Calculated properties

compound  case  method  remark  result
monoclinic HfO₂(001) (aminated, bridging NH₂: 3.8 nm⁻², bridging OH: 3.8 nm⁻²)  reaction O-H* + HfCl4 → O-HfCl3* + HCl at a full inhibitor layer of aniline (bound by aniline + NH2* → C6H6N* + NH3; 3.8 per nm²), less one molecule per cell,, 1.06 nm² cell  HSE06-D3(BJ)//r²SCAN+rVV10  not checked against measurements; from a constrained structure, not a true saddle; the products lie above the transition state; the slab has a lower form  transition-state energy referenced to the reactants at infinite separation -1.09 eV; change in transition-state energy due to the inhibitor (inhibited − uninhibited, most favorable site on each) 0.38 eV
bare W(110)  reaction [C4H9S]* + AlEt3 → Et* + [C4H9S]AlEt2 (AlEt3 = triethylaluminium) at a full inhibitor layer of butanethiol (bound by BuSH → C4H9S* + ½ H2; 6.1 per nm²), less one molecule per cell,, 1.48 nm² cell  optB88-vdW//r²SCAN+rVV10  not checked against measurements; from a constrained structure, not a true saddle; the reference layer relaxed to a lower form  transition-state energy referenced to the reactants at infinite separation 0.83 eV
bare Cu(111) surface  reaction SiH2(NEt2)2 → C8H21N2Si* + H* (by C-H scission; SiH2(NEt2)2 = bis(diethylamino)silane) at a full inhibitor layer of aniline (bound by aniline → C6H6N* + ½ H2; 5.4 per nm²), less one molecule per cell,, 1.48 nm² cell  r²SCAN+rVV10  not checked against measurements  transition-state energy referenced to the reactants at infinite separation 1.60 eV; activation barrier from the adsorbed state 2.18 eV; change in transition-state energy due to the inhibitor (inhibited − uninhibited, most favorable site on each) 2.35 eV; reaction energy to the adsorbed products, relative to the separated reactants 1.11 eV
non-crystalline SiO₂ with 4.1 surface OH groups per square nanometer  trihydrido(trimethylamine)aluminium adsorbed on a full inhibitor layer of (dimethylamino)trimethylsilane (bound by SiMe3(NMe2) + H* → SiC3H9* + C2H7N; 2.8 per nm²), 1.45 nm² cell  transition-state theory on ωB97M-V//r²SCAN+rVV10  not checked against measurements; one patch of a glass that a learned potential made; the slab has a lower form; with estimated vibrations  log10 of the rate coefficient for molecular desorption in s⁻¹ at 150 °C 11.6; log10 of the rate coefficient for molecular desorption in s⁻¹ at 250 °C 12.6
pristine (100) surface of TiN  H2 adsorbed on a full inhibitor layer of butyltrihydroxysilane (bound by Si(nBu)(OH)3 → SiC4H11O3* + ½ H2; 5.6 per nm²), 1.78 nm² cell, gas at 10 Pa  transition-state theory on r²SCAN+rVV10  this method missed its lab check on layers' densities and losses  log10 of the equilibrium fractional coverage of the molecular (non-dissociated) precursor state at 250 °C, ignoring its reactions -6.9
bare Ru(0001) surface  bis(cyclopentadienyl)dimethylhafnium adsorbed on a full inhibitor layer of (dimethylamino)trimethylsilane (bound by SiMe3(NMe2) → SiC5H14N* + ½ H2; 1.9 per nm²), less one molecule per cell,, 1.57 nm² cell  r²SCAN+rVV10  the inhibitors move aside, over an unknown barrier  d(C_ads–Ru_surf), shortest 2.14 angstrom; d(Hf_ads–Ru_surf), shortest 2.64 angstrom; height of the precursor's Hf relative to the undisturbed layer's topmost non-H atom -2.2 angstrom; net Bader charge of the adsorbed molecule -0.33 e